Task: estimate the r2SCAN molecular dynamics result for a primary knock-on arsenic atom in aluminium arsenide (F-43m, cubic) (bonded to 4 Al, 144-atom cell at 0 K, kicked along [1 0.08 0.09], 55° from pointing at a bonded neighbour, on a line that passes 1.5 Å from the Al atom 4.5 Å ahead) (remark: not checked against measurements).
Answer: displacement threshold Td for residual damage of any type 13.7 eV and threshold displacement energy for Frenkel pair formation (not necessarily involving the struck atom) 13.7 eV

Task: estimate the r2SCAN molecular dynamics result for a primary knock-on tungsten atom in tungsten(IV) selenide (2H polytype, bonded to 6 Se, 150-atom cell at 0 K, at r2SCAN+rVV10's lattice, kicked along [-0.32 1 -0.68 -0.47], 16° from pointing at a bonded neighbour, on a line that passes 0.7 Å from the Se atom 2.4 Å ahead) (remark: not checked against measurements; the damage lies in a narrow window, as a stronger kick left none).
Answer: displacement threshold Td for residual damage of any type 28.4 eV

Q: What does r2SCAN molecular dynamics give for a primary knock-on boron atom in boron nitride (hexagonal BN structure, bonded to 3 N, 192-atom cell at 0 K, at r2SCAN+rVV10's lattice, kicked along [0.82 0.18 -1 0.92], 69° from pointing at a bonded neighbour, on a line that passes 0.7 Å from the B atom 4.3 Å ahead) (remark: not checked against measurements)?
A: The displacement threshold Td for residual damage of any type is 34.2 eV and the threshold displacement energy for Frenkel pair formation (not necessarily involving the struck atom) is 34.2 eV.

Task: estimate the r2SCAN molecular dynamics result for a primary knock-on silicon atom in disilicon dinitride oxide (sinoite structure, axes c < b < a, bonded to 3 N and 1 O, 200-atom cell at 0 K, kicked along [-0.25 0.69 1], 46° from pointing at a bonded neighbour, on a line that passes 0.5 Å from the O atom 3.3 Å ahead) (remark: this method missed its lab check in oxides).
Answer: displacement threshold Td for residual damage of any type 44.8 eV and threshold displacement energy for Frenkel pair formation (not necessarily involving the struck atom) 44.8 eV